Relaxed structures from a DFT study of the reaction SiH4(g) + H* → SiH3* + H2(g) (exchange with a surface group; the molecule's Si atom gives one of its own H atoms to the leaving group, and takes the surface's) at a surface Sn atom next to Ge on H-covered Ge(001)-2×1

They can include metastable forms and reference structures, such as a clean host or a free molecule. Learned potentials proposed many of the starting structures, and made any amorphous part.

A slab (Ge111H52SiSn), relaxed in r2SCAN+rVV10 with the first 64 atoms held:
165
Lattice="16.001 0 0 0 16.001 0 0 0 30" pbc="T T F"
H 2 0.829 6
H 6 0.829 6
H 10.001 0.829 6
H 14.001 0.829 6
H 2 3.171 6
H 6 3.171 6
H 10.001 3.171 6
H 14.001 3.171 6
H 2 4.829 6
H 6 4.829 6
H 10.001 4.829 6
H 14.001 4.829 6
H 2 7.171 6
H 6 7.171 6
H 10.001 7.171 6
H 14.001 7.171 6
H 2 8.83 6
H 6 8.83 6
H 10.001 8.83 6
H 14.001 8.83 6
H 2 11.172 6
H 6 11.172 6
H 10.001 11.172 6
H 14.001 11.172 6
H 2 12.83 6
H 6 12.83 6
H 10.001 12.83 6
H 14.001 12.83 6
H 2 15.172 6
H 6 15.172 6
H 10.001 15.172 6
H 14.001 15.172 6
Ge 2 2 7
Ge 6 2 7
Ge 10.001 2 7
Ge 14.001 2 7
Ge 2 6 7
Ge 6 6 7
Ge 10.001 6 7
Ge 14.001 6 7
Ge 2 10.001 7
Ge 6 10.001 7
Ge 10.001 10.001 7
Ge 14.001 10.001 7
Ge 2 14.001 7
Ge 6 14.001 7
Ge 10.001 14.001 7
Ge 14.001 14.001 7
Ge 0 2 8.414
Ge 4 2 8.414
Ge 8.001 2 8.414
Ge 12.001 2 8.414
Ge 0 6 8.414
Ge 4 6 8.414
Ge 8.001 6 8.414
Ge 12.001 6 8.414
Ge 0 10.001 8.414
Ge 4 10.001 8.414
Ge 8.001 10.001 8.414
Ge 12.001 10.001 8.414
Ge 0 14.001 8.414
Ge 4 14.001 8.414
Ge 8.001 14.001 8.414
Ge 12.001 14.001 8.414
Ge 4.031 0 9.821
Ge 7.969 0 9.821
Ge 12.036 0 9.818
Ge 15.971 0 9.821
Ge 4.03 3.999 9.82
Ge 7.972 4.002 9.826
Ge 12.029 4.001 9.823
Ge 15.972 3.999 9.819
Ge 4.033 8 9.826
Ge 7.968 8 9.826
Ge 12.026 8 9.829
Ge 15.968 8 9.823
Ge 4.029 12.002 9.819
Ge 7.973 12 9.825
Ge 12.03 12 9.822
Ge 15.972 12.002 9.819
Ge 2 -0.001 11.147
Ge 10.005 0 11.14
Ge 2 4 11.148
Ge 1.999 7.999 11.15
Ge 2 12.001 11.148
Ge 10.003 4.01 11.16
Ge 9.993 8 11.164
Ge 10.003 11.992 11.159
Ge 5.998 0 11.317
Ge 14.003 0 11.316
Ge 5.997 3.997 11.316
Ge 14.003 3.996 11.312
Ge 6.003 7.999 11.33
Ge 13.999 8 11.321
Ge 5.996 12.006 11.314
Ge 14.004 12.006 11.311
Ge 1.999 1.999 12.509
Ge 10.005 1.997 12.505
Ge 1.999 5.999 12.513
Ge 9.993 6.007 12.542
Ge 1.998 10.001 12.511
Ge 9.995 9.995 12.538
Ge 2.001 14.001 12.512
Ge 10.004 14.004 12.506
Ge 5.999 1.998 12.78
Ge 14.003 1.999 12.777
Ge 5.989 5.988 12.786
Ge 14.003 5.99 12.773
Ge 5.989 10.013 12.778
Ge 14.004 10.011 12.771
Ge 5.999 14.003 12.781
Ge 14.003 14.002 12.777
Ge 0.117 1.998 14.068
Ge 3.881 1.998 14.069
Ge 8.122 1.979 14.061
Ge 11.886 1.997 14.066
Ge 8.092 5.935 14.088
Ge 0.113 5.996 14.066
Ge 3.876 5.996 14.081
Ge 11.9 5.996 14.076
Ge 0.114 10.005 14.066
Ge 3.876 10.003 14.073
Ge 11.901 10.006 14.075
Ge 8.092 10.07 14.079
Ge 0.118 14.001 14.069
Ge 3.882 14 14.073
Ge 8.122 14.024 14.062
Ge 11.886 14.004 14.066
Ge 0.751 0 15.331
Ge 3.246 0 15.332
Ge 8.76 0.001 15.331
Ge 11.254 0 15.331
Ge 0.746 3.998 15.33
Ge 3.24 3.992 15.333
Ge 8.757 3.952 15.333
Ge 11.254 3.992 15.333
Ge 0.738 8.001 15.323
Ge 3.232 8.002 15.329
Ge 0.749 12.002 15.332
Ge 3.243 12.002 15.335
Ge 8.757 12.048 15.33
Ge 11.253 12.009 15.332
Ge 11.409 8.002 15.383
Sn 8.75 8.006 15.539
H 5.948 6.152 16.699
H 0.214 -0.001 16.773
H 3.782 0.003 16.774
H 8.217 0.001 16.77
H 11.792 0 16.772
H 8.223 3.949 16.775
H 0.208 3.996 16.771
H 3.771 3.98 16.776
H 11.786 3.983 16.776
H 0.204 8.001 16.766
H 3.746 8.012 16.779
H 12.093 8.003 16.76
H 0.21 12.001 16.772
H 3.779 12.001 16.777
H 8.219 12.039 16.772
H 11.785 12.017 16.775
H 8.177 8.026 17.161
Si 5.925 6.311 18.176
H 5.833 7.748 18.52
H 4.748 5.595 18.723
H 7.168 5.738 18.746

A slab (Ge111H52SiSn), relaxed in r2SCAN+rVV10 with the first 64 atoms held:
165
Lattice="16.001 0 0 0 16.001 0 0 0 30" pbc="T T F"
H 2 0.829 6
H 6 0.829 6
H 10.001 0.829 6
H 14.001 0.829 6
H 2 3.171 6
H 6 3.171 6
H 10.001 3.171 6
H 14.001 3.171 6
H 2 4.829 6
H 6 4.829 6
H 10.001 4.829 6
H 14.001 4.829 6
H 2 7.171 6
H 6 7.171 6
H 10.001 7.171 6
H 14.001 7.171 6
H 2 8.83 6
H 6 8.83 6
H 10.001 8.83 6
H 14.001 8.83 6
H 2 11.172 6
H 6 11.172 6
H 10.001 11.172 6
H 14.001 11.172 6
H 2 12.83 6
H 6 12.83 6
H 10.001 12.83 6
H 14.001 12.83 6
H 2 15.172 6
H 6 15.172 6
H 10.001 15.172 6
H 14.001 15.172 6
Ge 2 2 7
Ge 6 2 7
Ge 10.001 2 7
Ge 14.001 2 7
Ge 2 6 7
Ge 6 6 7
Ge 10.001 6 7
Ge 14.001 6 7
Ge 2 10.001 7
Ge 6 10.001 7
Ge 10.001 10.001 7
Ge 14.001 10.001 7
Ge 2 14.001 7
Ge 6 14.001 7
Ge 10.001 14.001 7
Ge 14.001 14.001 7
Ge 0 2 8.414
Ge 4 2 8.414
Ge 8.001 2 8.414
Ge 12.001 2 8.414
Ge 0 6 8.414
Ge 4 6 8.414
Ge 8.001 6 8.414
Ge 12.001 6 8.414
Ge 0 10.001 8.414
Ge 4 10.001 8.414
Ge 8.001 10.001 8.414
Ge 12.001 10.001 8.414
Ge 0 14.001 8.414
Ge 4 14.001 8.414
Ge 8.001 14.001 8.414
Ge 12.001 14.001 8.414
Ge 4.031 0 9.821
Ge 7.968 0 9.82
Ge 12.036 0 9.818
Ge 15.972 0 9.821
Ge 4.029 3.998 9.82
Ge 7.973 4.002 9.825
Ge 12.03 4.001 9.824
Ge 15.971 4 9.82
Ge 4.034 8 9.826
Ge 7.97 8 9.826
Ge 12.026 8 9.829
Ge 15.967 8 9.823
Ge 4.028 12.003 9.818
Ge 7.973 12 9.824
Ge 12.031 12 9.823
Ge 15.971 12.002 9.82
Ge 2.001 0 11.149
Ge 10.004 -0.001 11.139
Ge 1.999 3.999 11.149
Ge 1.999 8 11.149
Ge 1.999 12.001 11.149
Ge 10.003 4.011 11.162
Ge 9.994 7.998 11.166
Ge 10.003 11.992 11.158
Ge 5.998 0 11.317
Ge 14.004 -0.001 11.317
Ge 5.997 3.995 11.313
Ge 14.003 3.998 11.316
Ge 6.004 8 11.328
Ge 13.998 8 11.324
Ge 5.995 12.008 11.31
Ge 14.004 12.004 11.314
Ge 2.001 2 12.513
Ge 10.003 1.995 12.503
Ge 1.997 6 12.512
Ge 9.995 6.006 12.547
Ge 1.997 10.001 12.512
Ge 9.994 9.995 12.537
Ge 2.001 14.001 12.512
Ge 10.004 14.004 12.506
Ge 6 1.998 12.78
Ge 14.005 1.998 12.777
Ge 5.991 5.986 12.78
Ge 14.002 5.993 12.781
Ge 5.988 10.016 12.773
Ge 14.004 10.008 12.777
Ge 5.999 14.004 12.78
Ge 14.003 14.001 12.779
Ge 0.118 1.999 14.071
Ge 3.883 1.999 14.073
Ge 8.123 1.978 14.061
Ge 11.886 1.994 14.06
Ge 8.091 5.932 14.088
Ge 0.117 5.999 14.072
Ge 3.878 5.997 14.072
Ge 11.896 5.996 14.091
Ge 0.117 10.002 14.071
Ge 3.878 10.003 14.071
Ge 11.897 10.006 14.077
Ge 8.088 10.07 14.072
Ge 0.118 14.001 14.071
Ge 3.883 14.001 14.072
Ge 8.121 14.024 14.061
Ge 11.886 14.003 14.067
Ge 0.752 0 15.333
Ge 3.247 0 15.334
Ge 8.76 0.001 15.33
Ge 11.253 0 15.329
Ge 8.757 3.949 15.337
Ge 0.75 3.999 15.333
Ge 3.245 3.998 15.335
Ge 11.255 3.982 15.335
Ge 0.751 8.001 15.331
Ge 3.248 8 15.33
Ge 0.751 12.002 15.333
Ge 3.246 12.002 15.334
Ge 8.753 12.046 15.328
Ge 11.249 12.009 15.333
Ge 11.389 8.007 15.39
Sn 8.723 8.009 15.543
H 0.215 -0.001 16.774
H 3.783 0 16.776
H 8.218 0.001 16.769
H 11.792 0.003 16.771
H 8.214 3.945 16.776
H 0.213 3.997 16.775
H 3.782 4.001 16.776
H 11.8 3.951 16.773
H 0.216 8 16.773
H 3.784 8.002 16.772
H 12.08 8.016 16.766
H 0.214 12.002 16.775
H 3.783 12.001 16.776
H 8.214 12.036 16.769
H 11.78 12.017 16.777
H 8.093 8.032 17.143
H 10.105 5.923 17.761
Si 10.625 6.411 19.062
H 10.424 7.876 19.148
H 12.069 6.094 19.161
H 9.89 5.74 20.16

A slab (Ge111H50SiSn), relaxed in r2SCAN+rVV10 with the first 64 atoms held:
163
Lattice="16.001 0 0 0 16.001 0 0 0 30" pbc="T T F"
H 2 0.829 6
H 6 0.829 6
H 10.001 0.829 6
H 14.001 0.829 6
H 2 3.171 6
H 6 3.171 6
H 10.001 3.171 6
H 14.001 3.171 6
H 2 4.829 6
H 6 4.829 6
H 10.001 4.829 6
H 14.001 4.829 6
H 2 7.171 6
H 6 7.171 6
H 10.001 7.171 6
H 14.001 7.171 6
H 2 8.83 6
H 6 8.83 6
H 10.001 8.83 6
H 14.001 8.83 6
H 2 11.172 6
H 6 11.172 6
H 10.001 11.172 6
H 14.001 11.172 6
H 2 12.83 6
H 6 12.83 6
H 10.001 12.83 6
H 14.001 12.83 6
H 2 15.172 6
H 6 15.172 6
H 10.001 15.172 6
H 14.001 15.172 6
Ge 2 2 7
Ge 6 2 7
Ge 10.001 2 7
Ge 14.001 2 7
Ge 2 6 7
Ge 6 6 7
Ge 10.001 6 7
Ge 14.001 6 7
Ge 2 10.001 7
Ge 6 10.001 7
Ge 10.001 10.001 7
Ge 14.001 10.001 7
Ge 2 14.001 7
Ge 6 14.001 7
Ge 10.001 14.001 7
Ge 14.001 14.001 7
Ge 0 2 8.414
Ge 4 2 8.414
Ge 8.001 2 8.414
Ge 12.001 2 8.414
Ge 0 6 8.414
Ge 4 6 8.414
Ge 8.001 6 8.414
Ge 12.001 6 8.414
Ge 0 10.001 8.414
Ge 4 10.001 8.414
Ge 8.001 10.001 8.414
Ge 12.001 10.001 8.414
Ge 0 14.001 8.414
Ge 4 14.001 8.414
Ge 8.001 14.001 8.414
Ge 12.001 14.001 8.414
Ge 4.031 0 9.821
Ge 7.969 0 9.821
Ge 12.035 0 9.819
Ge 15.971 0 9.822
Ge 4.029 3.998 9.819
Ge 7.973 4.002 9.825
Ge 12.03 4.001 9.824
Ge 15.97 4 9.82
Ge 4.033 8 9.824
Ge 7.969 8.001 9.824
Ge 12.028 8 9.827
Ge 15.968 8.001 9.823
Ge 4.029 12.003 9.819
Ge 7.973 12 9.824
Ge 12.032 12 9.822
Ge 15.971 12.002 9.821
Ge 2.001 0 11.148
Ge 10.004 0 11.142
Ge 1.999 3.999 11.148
Ge 1.999 8.001 11.149
Ge 2 12.001 11.149
Ge 10.003 4.01 11.16
Ge 9.995 8.001 11.159
Ge 10.005 11.994 11.157
Ge 5.998 0 11.317
Ge 14.002 0 11.319
Ge 5.996 3.994 11.311
Ge 14.002 3.998 11.316
Ge 6.002 8.001 11.325
Ge 13.999 8 11.323
Ge 5.996 12.007 11.311
Ge 14.003 12.003 11.316
Ge 2.001 2 12.512
Ge 10.004 1.998 12.507
Ge 1.997 6 12.511
Ge 9.996 6.009 12.537
Ge 1.999 10.001 12.512
Ge 10 9.995 12.532
Ge 2.001 14.001 12.512
Ge 10.003 14.004 12.507
Ge 5.999 1.997 12.779
Ge 14.002 1.999 12.78
Ge 5.99 5.987 12.773
Ge 14.002 5.994 12.779
Ge 5.991 10.014 12.773
Ge 14.003 10.007 12.779
Ge 6 14.004 12.779
Ge 14.002 14.001 12.78
Ge 0.119 2 14.071
Ge 3.883 1.999 14.071
Ge 8.12 1.981 14.062
Ge 11.884 1.997 14.068
Ge 8.091 5.944 14.074
Ge 0.117 5.999 14.071
Ge 3.879 5.997 14.069
Ge 11.893 5.999 14.082
Ge 0.118 10.002 14.071
Ge 3.881 10.003 14.072
Ge 11.894 10.002 14.081
Ge 8.096 10.058 14.064
Ge 0.119 14.001 14.071
Ge 3.883 14.001 14.071
Ge 8.12 14.022 14.063
Ge 11.884 14.003 14.068
Ge 0.753 0 15.332
Ge 3.248 -0.001 15.332
Ge 8.757 0.001 15.331
Ge 11.251 0 15.332
Ge 0.752 3.999 15.332
Ge 3.247 3.998 15.332
Ge 8.75 3.962 15.326
Ge 11.246 3.993 15.333
Ge 0.753 8 15.329
Ge 3.25 7.999 15.329
Ge 0.753 12.001 15.333
Ge 3.248 12.002 15.334
Ge 8.749 12.037 15.323
Ge 11.246 12.007 15.333
Ge 11.378 8 15.391
Sn 8.708 8.005 15.566
H 0.217 -0.001 16.774
H 3.784 0 16.774
H 8.215 0.001 16.77
H 11.788 0 16.774
H 0.216 3.998 16.774
H 3.784 4.002 16.774
H 8.213 3.967 16.768
H 11.776 3.985 16.778
H 0.219 7.999 16.773
H 3.784 7.997 16.772
H 12.062 8.002 16.77
H 0.216 12.001 16.775
H 3.785 12 16.776
H 8.21 12.022 16.765
H 11.775 12.015 16.778
Si 7.666 8.079 17.922
H 6.49 8.985 17.892
H 7.223 6.721 18.328
H 8.645 8.59 18.914
